First-principles data

Compound & Symmetry & System & Method & Remark & Result \\
\hline
GaZnCo$_2$Ir$_2$Ti$_2$ & P-4m2, #115 & lithium substituting for zinc (Li$_{Zn}$), 1 in 4 & r2SCAN & - & unit-cell parameter a 4.229 angstrom; lattice parameter c 5.950 angstrom; mean dopant–neighbour distance over the 8 closest atoms 2.568 angstrom; relative change in mean atomic volume -0.634 % \\
intermetallic Ta$_7$W$_5$ & Cmmm, #65 & molybdenum substituting for tungsten (Mo$_{W}$) (next to 7 Ta and 7 W), 1 in 10 & r2SCAN & - & unit-cell parameter a 6.479 angstrom; b 19.55 angstrom; lattice parameter c 3.222 angstrom; mean dopant–neighbour distance over the 14 closest atoms 2.977 angstrom; relative change in mean atomic volume -0.058 % \\
Bi4Ta2O11 & P-1 & Cd substituting for Bi (site 3 of 4), 1 in 8 & HSE06 & - & unit-cell parameter a 6.574 angstrom; b 7.630 angstrom; lattice parameter c 9.806 angstrom; mean dopant–neighbour distance over the 7 closest atoms 2.417 angstrom; relative change in mean atomic volume -3.170 % \\
InGa4Al3Sb8 & R3m & Cd substituting for Ga (site 4 of 4), 1 in 16 & r2SCAN & - & unit-cell parameter a 4.387 angstrom; lattice parameter c 86.35 angstrom; mean dopant–neighbour distance over the 4 closest atoms 2.760 angstrom; relative change in mean atomic volume 0.451 % \\
HfGeO$_4$ & P4/nbm, #125 & yttrium substituting for hafnium (Y$_{Hf}$), 1 in 8 & r2SCAN & - & unit-cell parameter a 5.142 angstrom; lattice parameter c 4.700 angstrom; mean dopant–neighbour distance over the 8 closest atoms 2.325 angstrom; relative change in mean atomic volume 1.667 % \\
intermetallic Hf$_4$RuRh & P4/mmm, #123 & - & r2SCAN & - & unit-cell parameter a 3.242 angstrom; lattice parameter c 10.49 angstrom; density ρ 13.82 g/cc; avg. NN distance r$_{NN}$ 2.806 angstrom; average distance between Rh and its 8 nearest neighbours 2.814 angstrom \\
ordered Ga$_{0.2}$Al$_{0.8}$As$_{0.2}$Sb$_{0.8}$ & Imm2, #44 & - & HSE06 & - & unit-cell parameter a 4.297 angstrom; b 21.47 angstrom; lattice parameter c 6.058 angstrom; density ρ 4.394 g/cc; avg. NN distance r$_{NN}$ 2.589 angstrom; smallest interatomic separation 2.475 angstrom \\
Mg10Ag12CdPb & C2/m & - & r2SCAN & doubtful: the k-mesh, or the interpolation on it, may be too coarse & unit-cell parameter a 8.173 angstrom; b 14.07 angstrom; lattice parameter c 8.221 angstrom; β angle of the conventional unit cell 110.0 ° \\